Calculated properties

DFT (PBEsol) predicts that LaCdSi (space group P6_3/mmc) has a second-order elastic constant C33 of 81.22 GPa, a second-order elastic constant C44 of 52.48 GPa, a Hill-averaged Poisson ratio of 0.241, a longitudinal wave speed c_L in a polycrystal of 4.599 km s⁻¹, a shear sound speed (polycrystalline) of 2.688 km s⁻¹ and a Debye temperature (elastic) of 307.4 K.
HSE06 hybrid DFT predicts that BaCu2SnS2Se2 (space group C2) has a computed lowest direct band-gap energy E_dir of 1.935 eV. As measured, BaCu2SnS2Se2 (P31) has a band gap of 1.63 eV.
DFT (PBEsol) gives In3Ga3Sb2P4 (space group Cm) (ε_biax = +1.6% in the (001) plane, all other strains zero) a strain energy of 5.592 meV per atom and an average in-plane stress (σ_xx + σ_yy)/2 (tensile > 0) of 2.152 GPa.
r2SCAN meta-GGA gives Si2CGe (space group Fmm2) a near-Fermi-level density of states (DOS, window half-width ≈ 0.4 eV) of 0.055 states/eV per atom.
PET-MAD-S 1.6+D3(BJ) (machine-learned potential) gives Mg2AgSb (space group Fm-3m) a min. optical phonon freq. at Γ (imag. as negative) of 57.18 cm⁻¹.
optB88-vdW gives Ba2HgS2Br2 (space group C2/m) (remark: doubtful: it includes the strain energy of another functional's geometry) a ΔE_f of -1.80 eV per atom.
r2SCAN meta-GGA gives AuAsO2 (space group P2_1/m) (remark: doubtful: this method may have relaxed the cell to another structure than the given one) a min. optical phonon freq. at Γ (imag. as negative) of 65.92 cm⁻¹ and an average high-frequency dielectric constant of 6.241.
PET-OMat-S (machine-learned potential) predicts that SnGe4 (space group R3m) has a second-order elastic constant C44 of 30.02 GPa, a Hill-averaged Poisson ratio of 0.230, a Vickers hardness (empirical model) of 4.992 GPa, a longitudinal wave speed c_L in a polycrystal of 4.282 km s⁻¹, a shear sound speed (polycrystalline) of 2.536 km s⁻¹ and a Debye temperature (elastic) of 280.7 K.
AM05 gives BaV2P2 (space group I4/mmm) a ΔE_f of -0.89 eV per atom.
MS2 gives PbGe8Si3 (space group P3m1) an average volume per atom of 23.3 Å³ per atom.
DFT (PBEsol) predicts that MgTiRuIr (space group F-43m) ((111)-plane biaxial strain: +1%) has a computed electronic band gap of 0.00 eV.
PET-MAD-S 1.6 (machine-learned potential) gives α-Ti (ε_biax = +2.4% in the (10-10) plane, all other strains zero) (remark: without LO-TO splitting) a top zone-centre optical mode of 150 cm⁻¹.
HSE06 hybrid DFT predicts that LiNbCoAl (space group F-43m) has a computed electronic band gap of 0.95 eV.
DFT (PBEsol) gives Zn3SSeTe (space group Imm2) (remark: doubtful) a static dielectric constant of 10.7.
mBEEF predicts that Sc2H2O2SeS (space group Pm) (remark: doubtful) has an orientationally averaged effective hole mass (harmonic average) of 0.790 mₑ.
optB88-vdW gives TiWS2Te2 (space group P-6m2) ([11-20] axis strained by +2%, remaining dimensions unchanged) a computed electronic band gap of 0.00 eV.
vdW-DF3-opt1 predicts that Hf2CSn (space group R3m) has a near-Fermi-level density of states (DOS, window half-width ≈ 0.2 eV) of 0.364 states/eV per atom and a mean Fermi speed of 6.031 10⁵ m/s.
r2SCAN meta-GGA predicts that Ir3Zn (space group P4/mmm) has a (ρλ)_ab of 6.252 10⁻¹⁶ Ω m² and a ρλ figure of merit for c-axis transport of 9.309 10⁻¹⁶ Ω m².
r2SCAN meta-GGA predicts that WV2C2 (space group R-3m) (with the lattice vectors of TiV2C2) has a near-Fermi-level density of states (DOS, window half-width ≈ 0.2 eV) of 0.686 states/eV per atom.
r2SCAN meta-GGA predicts that Ni2B (space group I4/mcm) (pressurized to 4.5 GPa) (remark: without LO-TO splitting) has a top zone-centre optical mode of 512 cm⁻¹.
PET-OMAD-S (machine-learned potential) predicts that Mg4S2SeTe (space group Cm) has a min. optical phonon freq. at Γ (imag. as negative) of 80.34 cm⁻¹.
HSE06 hybrid DFT predicts that Hf2ZrAg (space group P4/mmm) (with the lattice vectors of Hf2NbAg) has a near-Fermi-level density of states (DOS, window half-width ≈ 0.2 eV) of 0.921 states/eV per atom and a mean Fermi speed of 3.791 10⁵ m/s.
GW (G₀W₀@PBEsol) gives LiCaAs (space group P4/nmm) a computed lowest direct band-gap energy E_dir of 1.756 eV.
DFT (PBEsol) predicts that Ga2B2As3Sb (space group R3m) (on the lattice of Ga2B2P3Sb) has a computed electronic band gap of 0.20 eV.